DFT results

At the DFT-PBEsol level, SnCN2 (space group P63/mmc) shows a density of states within about 0.2 eV of the Fermi level of 0.059 states/eV per atom.
According to DFT-HSE06, tetragonal CoNi2Zn (space group P4mm) has a density of states within about 0.2 eV of the Fermi level of 0.281 states/eV per atom, a spin polarisation near the Fermi level of -17.45 % and a largest spin moment on one atom of 2.228 μB.
At the DFT-r2SCAN level, orthorhombic ordered W1.5Mo0.5Si (space group Fmm2) (on the lattice of Ta3MoSi2) shows a density of states within about 0.2 eV of the Fermi level of 0.646 states/eV per atom.
According to r²SCAN-L, trigonal Ga2AlBP3Sb (space group P3m1) (+1.5% biaxial strain in the (0001) plane) has a density of states within about 0.2 eV of the Fermi level of 0.094 states/eV per atom.
At the DFT-r2SCAN level, YbPd2 (space group Fd-3m) (remark: doubtful: two programs disagree under PBEsol) shows a density of states within about 0.2 eV of the Fermi level of 0.561 states/eV per atom.
At the DFT-r2SCAN level, tetragonal CuNi2Sn (space group P4/mmm) shows a density of states within about 0.2 eV of the Fermi level of 0.492 states/eV per atom and a mean Fermi velocity of 5.219 10⁵ m/s.
At the r²SCAN+D4 level, monoclinic Cu2ZnSi2 (space group C2/m) (+2% biaxial strain in the (001) plane, other dimensions held) shows a density of states within about 0.2 eV of the Fermi level of 0.300 states/eV per atom.
According to DFT-r2SCAN, monoclinic Ni2AgSn6 (space group C2/m) (+1.5% biaxial strain in the (001) plane, other dimensions held) has a density of states within about 0.2 eV of the Fermi level of 0.449 states/eV per atom, an energy relative to the unstrained cell of 3.420 meV/atom and a mean in-plane stress, positive in tension of 1.685 GPa.